Q: What does r2SCAN+SOC give for Nb substituting for Ti in TiWSi (Pnma) (1 in 8)?
A: The mean density of states in a window of roughly ±0.4 eV centred on EF is 0.451 states/eV per atom.

Q: What does DFT (r2SCAN) give for a bromine atom occupying an oxygen lattice site (Br_O) (6-fold site) in T′-phase La2CuO4 (site fraction 1/20)?
A: The lattice constant a is 4.068 Å, the unit-cell parameter c is 12.73 Å, the average nearest-neighbor distance at the 2-coordinate dopant site is 2.338 Å and the ΔV/V (per-atom volumes) is 4.754 %.

Task: estimate the GAM result for a neutral mercury antisite on the iodine site (Hg_I) in tetragonal Cu2HgI4 (P-42m) (simulation box of 28 atoms).
Answer: calculated E_LUMO − E_HOMO 0.000 eV

Task: estimate the DFT (PBEsol) result for a ruthenium atom occupying a tantalum lattice site (Ru_Ta) in tetragonal Ta4CuTe4Se4 (I-4m2) (site fraction 1/8).
Answer: lattice constant a 7.551 Å, unit-cell parameter c 10.63 Å, average nearest-neighbor distance at the 3-coordinate dopant site 2.520 Å and ΔV/V (per-atom volumes) -1.677 %

Task: estimate the DFT (LDA) result for a neutral gold-site vacancy (V_Au) (next to 6 In and 3 Y) in trigonal YAuIn (P31m) (simulation box of 27 atoms).
Answer: mean density of states in a window of roughly ±0.4 eV centred on EF 0.493 states/eV per atom

Q: What does DFT (PBEsol) give for a neutral H interstitial in KAgZrF6 (P312) (27-atom cell)?
A: The net magnetic moment of the simulation cell (spin only) is 1 μB and the largest atomic spin magnetic moment is 0.158 μB.

Q: What does MACE-MPA-0 (machine-learned potential) give for tetragonal NiAlS2(110) (I-42d) (thickness t = 5.5 Å)?
A: The γ_surf is 0.4 J/m^2.

Task: estimate the hybrid DFT (HSE06) result for monoclinic ordered Ge2Sb2S2.5Te2.5 (Cm).
Answer: calculated E_LUMO − E_HOMO 0.030 eV

Task: estimate the SOGGA result for HfPt6Cu (P4/mmm).
Answer: mean density of states in a window of roughly ±0.4 eV centred on EF 0.789 states/eV per atom

Q: What does DFT (PBEsol) give for a germanium atom occupying an iron lattice site (Ge_Fe) in orthorhombic FeAsO4 (Pmn2_1) (site fraction 1/4) (remark: not the ground state)?
A: The calculated maximum gap around the Fermi energy is 0.293 eV and the calculated E_LUMO − E_HOMO is 0.000 eV.

Q: What does HISS give for trigonal ordered Cd0.25Zn0.75Se0.5Te0.5(11-20) (P3m1) (thickness t = 4.2 Å)?
A: The calculated band gap is 3.7 eV.

Q: What does AM05 give for cubic SrNi3O4 (Pm-3n)?
A: The mean density of states in a window of roughly ±0.4 eV centred on EF is 0.611 states/eV per atom.

Q: What does DFT (LDA) give for a nanosheet of monoclinic RhTeBr (C2/m) (3-layer stack)?
A: The electron effective mass is 0.31 m₀.

Q: What does PET-OMat-S (machine-learned potential) give for a neutral sulfur-site vacancy (V_S) (next to 3 Ta) in trigonal Hf2TaS2Se4 (P3m1) (36-atom supercell, elemental reference states) (remark: doubtful: it includes the strain energy of another functional's geometry)?
A: The defect formation enthalpy ΔHf is 2.5 eV.

Task: estimate the MS-PBEl result for a neutral chlorine antisite on the selenium site (Cl_Se) in a sheet of ScSeCl (36-atom supercell, elemental reference states) (remark: doubtful: it includes the strain energy of another functional's geometry).
Answer: defect formation enthalpy ΔHf 0.3 eV

Task: estimate the MACE-MPA-0 (machine-learned potential) result for trigonal RuIr2Si2 (P-3m1).
Answer: C44 126.3 GPa, Poisson's ratio from the Hill-averaged bulk and shear moduli 0.324, longitudinal wave velocity of the polycrystalline aggregate 5.395 km s⁻¹, polycrystalline shear wave velocity 2.751 km s⁻¹ and θD from the mean sound velocity 377.2 K